First-principles data

| Compound | System | Method | Remark | Relative energy ΔE referenced to AbbA BaC stacking [meV per unit cell] | Interlayer spacing d (between the facing atomic planes) [Å] | Electrostatic potential difference (vacuum above minus vacuum below) [mV] |
|---|---|---|---|---|---|---|
| an antiparallel bilayer of MgCl2 on GaS midway between AbbA BaC and AbbA CbA stacking | sites lettered from the bottom, anions in capitals, strained to a common lattice | DFT-LDA | not checked against measurements | 10.45 | 3.145 | 102.4 |